Calculated properties

| compound | system | method | remark | segregation energy from the same defect in bulk MoSi2 (negative if bound) [eV] |
|---|---|---|---|---|
| diffusion of the pair of substitutional P and a vacancy on Si sites along the coincidence interface of tetragonal MoSi2(110) with Ti-terminated TiN(111) | 4:9 surface unit cells, twist angle 0.1°, in-plane strain in TiN of 0.9% and 0.6% | r2SCAN | this method missed its lab check; an idealized interface | -1.45 |